Computed values

Calculations on Al3NPAs (P1) with rMGGAC yield a calculated gap between filled and empty levels of 0.177 eV.
With r2SCAN+D3(BJ), we obtain for Br substituting for Se (site 3 of 5) in TiSn4S5Se5 (P3m1) (1 in 15) a lattice constant a of 3.703 Å, a lattice constant c of 30.32 Å, a mean distance from the doped site to its 3 nearest neighbours of 2.861 Å and a change in volume per atom of 0.589 %.
With LDA, we obtain for a ScInAl(11-20) slab (P-6m2) (7.0 Å thick layer) a calculated band gap of 0.00 eV.
With EAM (force field), we obtain for TiCu8 (I4/mmm) a bulk modulus of 85 GPa.
Calculations on a sulfur dopant on a chlorine site in Sb4O5Cl2 (P21/c) (substituted fraction x = 1/8) with LDA yield a net spin moment of the cell of 1 μB and a largest spin moment on one atom of 0.428 μB.
Calculations on ordered Ba1.5Sr0.5Pt4GeSb3 (Fmm2) with r2SCAN yield a density of states within about 0.4 eV of the Fermi level of 0.462 states/eV per atom.
Calculations on the (110) surface of SnTe3 (P4/mmm) (18.9 Å film) with HSE06 (remark: doubtful: it includes the strain energy of another functional's geometry) yield a surface energy of 0.07 J/m².
With HSE03, we obtain for the (100) surface of CrCo3 (I4/mmm) (3.5 Å film) a density of states within about 0.2 eV of the Fermi level of 0.305 states/eV per atom, a spin polarisation near the Fermi level of -22.35 % and a largest spin moment on one atom of 3.739 μB.
Calculations on a LaOsGe3(100) slab (I4mm) (17.7 Å thick layer) with r2SCAN yield a work function of 4.16 eV.
Calculations on a WCo(10-10) slab (R-3m) (4.6 Å thick layer) with PBEsol yield a net magnetic moment of 0.20 μB per atom.
Calculations on a (001) film of NdTe (about 10 Å thick, with Mn for the outermost Nd) with HSE06 yield a spin polarisation near the Fermi level of 1.80 % and a largest spin moment on one atom of 4.666 μB.
Calculations on neutral copper at an interstitial site in In6ReO12 (R-3) (38 atoms per supercell, pure elements as reference) with SevenNet-0 (machine-learned potential) yield a formation energy of 2.43 eV.